1. H3PO4-mediated Ta–O bond scission in the Ta2O5 model cluster TaO(OH)2-OTaO(OH)2 in water, 2 further explicit waters, etchant at 1 mol/L, a path on which the metal first binds the new group: PBE0-D3(BJ)/SMD//B3LYP-D4 (remark: this method missed its lab check; the change with temperature is unreliable; a lower path may exist; the metal has fewer neighbors than in many solids, so may react far more easily than its film; the metal may hold too few waters; ωB97M-V's barriers on metals are below measured ones; forms with a further bridge, which can be much lower, were left out) lg(k/s⁻¹) per bond from Eyring theory at 80 °C and c(etchant) = 1 mol/L 3.3, lg(k/s⁻¹) per bond from Eyring theory at 160 °C and c(etchant) = 1 mol/L 5.1
2. the aqueous cleavage of the In-O bond of [In(OH)3-OSi(OH)3]⁻ (a cluster model of a silicate of In) by HF, 3 further explicit waters, etchant at 1 mol/L, a path on which the metal first binds the new group: ωB97M-V/C-PCM//B3LYP-D4 (remark: this method missed its lab check; the change with temperature is unreliable; the metal has fewer neighbors than in many solids, so may react far more easily than its film; the metal may hold too few waters; ωB97M-V's barriers on metals are below measured ones; forms with a further bridge, which can be much lower, were left out) lg(k/s⁻¹) per bond from Eyring theory at 80 °C and c(etchant) = 1 mol/L 9.0
3. cleavage of the Si-H bond of SiH(GeH3)2-H (a cluster model of SiGe) by F⁻ with NH4⁺ in aqueous solution, 3 further explicit waters, etchant at 1 mol/L, its parts already together, associative path: ωB97M-V/C-PCM//B3LYP-D4 (remark: this method missed its lab check; the change with temperature is unreliable) lg(k/s⁻¹) per bond from Eyring theory at 80 °C and c(preassociated etchant) = 1 mol/L -3.1
4. H3PO4-mediated Ga–P bond scission in the GaP model cluster Ga(OH)2(H2O)-PH2 in water, 1 further explicit water, etchant at 1 mol/L, a path on which the metal first binds the new group: LC-ωPBE-D3(BJ)/SMD//B3LYP-D4 (remark: this method missed its lab check; the change with temperature is unreliable; the metal has fewer neighbors than in many solids, so may react far more easily than its film; the metal may hold too few waters; ωB97M-V's barriers on metals are below measured ones) lg(k/s⁻¹) per bond from Eyring theory at 80 °C and c(etchant) = 1 mol/L 6.0, lg(k/s⁻¹) per bond from Eyring theory at 160 °C and c(etchant) = 1 mol/L 7.4
5. OH⁻-mediated Si–N bond breaking in the Si(OH)3-NHSiF3 cluster model of silicon nitride in water, 3 further explicit waters, etchant at 1 mol/L, associative path: LC-ωPBE-D3(BJ)/SMD//B3LYP-D4 (remark: this method missed its lab check; the change with temperature is unreliable; ωB97M-V's Si-N barriers are far below those from measured etch rates) lg(k/s⁻¹) per bond from Eyring theory at 80 °C and c(etchant) = 1 mol/L 3.1
6. aqueous cleavage of the Ge-Ge bond of Ge(GeH3)3-GeH3 (a cluster model of germanium) by F⁻ with NH4⁺, 3 further explicit waters, etchant at 1 mol/L, its parts already together, direct path with no adduct: LC-ωPBE-D3(BJ)/SMD//B3LYP-D4 (remark: this method missed its lab check; the change with temperature is unreliable; ωB97M-V's barriers for Ge and SiGe are far above those from measured etch rates) lg(k/s⁻¹) per bond from Eyring theory at 80 °C and c(preassociated etchant) = 1 mol/L -15.5
7. Sc–O bond scission in Sc(OH)2(H2O)-OSc(OH)2(H2O), a molecular model of Sc2O3, via acidic hydrolysis with H3O⁺ in water, 3 further explicit waters, etchant at 1 mol/L, hydrolysis: ωB97M-V/C-PCM//B3LYP-D4 (remark: this method missed its lab check; the change with temperature is unreliable; the metal has fewer neighbors than in many solids, so may react far more easily than its film; the metal may hold too few waters; ωB97M-V's barriers on metals are below measured ones; forms with a further bridge, which can be much lower, were left out) lg(k/s⁻¹) per bond from Eyring theory at 80 °C and c(etchant) = 1 mol/L 5.4, lg(k/s⁻¹) per bond from Eyring theory at 160 °C and c(etchant) = 1 mol/L 6.5
8. the aqueous cleavage of the Hf-O bond of Hf(OH)3-OHf(OH)3 (a cluster model of HfO2) by water, 1 further explicit water, in pure water, hydrolysis: ωB97M-V/C-PCM//B3LYP-D4 (remark: this method missed its lab check; the change with temperature is unreliable; the metal has fewer neighbors than in many solids, so may react far more easily than its film; the metal may hold too few waters; ωB97M-V's barriers on metals are below measured ones; forms with a further bridge, which can be much lower, were left out) common logarithm of the transition-state theory (TST) rate per bond per second in pure water at 80 °C 3.0, common logarithm of the transition-state theory (TST) rate per bond per second in pure water at 160 °C 4.9
9. aqueous cleavage of the Si-Si bond of SiH(OSiH3)2-SiH3 (a cluster model of silicon's native oxide) by OH⁻ with N(CH3)4⁺, 3 further explicit waters, etchant at 1 mol/L, its parts already together, associative path: LC-ωPBE-D3(BJ)/SMD//B3LYP-D4 (remark: this method missed its lab check; the change with temperature is unreliable) lg(k/s⁻¹) per bond from Eyring theory at 80 °C and c(preassociated etchant) = 1 mol/L 6.5
10. Si(SiH3)(OH)2-H + H2SO5 reaction (aqueous Si-H oxidation, cluster model of Si), 3 further explicit waters, etchant at 1 mol/L, its parts already together, multistep oxidation: ωB97M-V/C-PCM//B3LYP-D4 (remark: this method missed its lab check; the change with temperature is unreliable) lg(k/s⁻¹) per bond from Eyring theory at 80 °C and c(preassociated etchant) = 1 mol/L -3.1, lg(k/s⁻¹) per bond from Eyring theory at 130 °C and c(preassociated etchant) = 1 mol/L -2.2
11. Si–F cleavage reaction of Si(OH)3-F with OH⁻ in water, 1 further explicit water, etchant at 1 mol/L, associative path: ωB97M-V/C-PCM//B3LYP-D4 (remark: this method missed its lab check; the change with temperature is unreliable; with so few waters the barrier may be far off) lg(k/s⁻¹) per bond from Eyring theory at 80 °C and c(etchant) = 1 mol/L 6.8
12. water-mediated cleavage of the Si-O bond of Si(CH2OH)(OH)2-OSiH3 in the aqueous phase (cluster stand-in for a low-k film or silane monolayer), 3 further explicit waters, in pure water, associative path: r2SCAN-D4/SMD//B3LYP-D4 (remark: this method missed its lab check; the change with temperature is unreliable) common logarithm of the transition-state theory (TST) rate per bond per second in pure water at 80 °C 1.6, common logarithm of the transition-state theory (TST) rate per bond per second in pure water at 160 °C 1.8
13. aqueous oxidation of the Si-H bond of SiH2(CH3)-H (a cluster model of hydrogen-rich SiC or SiCO) by peracetic acid, 3 further explicit waters, etchant at 1 mol/L, multistep oxidation: ωB97M-V/C-PCM//B3LYP-D4 (remark: this method missed its lab check; the change with temperature is unreliable) lg(k/s⁻¹) per bond from Eyring theory at 80 °C and c(etchant) = 1 mol/L -11.3
14. the aqueous cleavage of the Si-N bond of Si(OH)3-NH2 (a cluster model of silicon nitride) by HF, no further explicit waters, etchant at 1 mol/L, associative path: PBE0-D3(BJ)/SMD//B3LYP-D4 (remark: this method missed its lab check; the change with temperature is unreliable; ωB97M-V's Si-N barriers are far below those from measured etch rates) lg(k/s⁻¹) per bond from Eyring theory at 80 °C and c(etchant) = 1 mol/L 9.2
15. oxidation of the Si-Ge bond in the SiGe cluster model Si(OH)3-Ge(SiH3)3 by aqueous peracetic acid, 3 further explicit waters, etchant at 1 mol/L, multistep oxidation: ωB97M-V/C-PCM//B3LYP-D4 (remark: this method missed its lab check; the change with temperature is unreliable; ωB97M-V's barriers for Ge and SiGe are far above those from measured etch rates) lg(k/s⁻¹) per bond from Eyring theory at 80 °C and c(etchant) = 1 mol/L -0.8
16. aqueous oxidation of the Si-Si bond of SiF3-SiH2CH3 (a cluster model of carbon-doped silicon) by peracetic acid, 3 further explicit waters, etchant at 1 mol/L, multistep oxidation: LC-ωPBE-D3(BJ)/SMD//B3LYP-D4 (remark: this method missed its lab check; the change with temperature is unreliable) lg(k/s⁻¹) per bond from Eyring theory at 80 °C and c(etchant) = 1 mol/L 0.3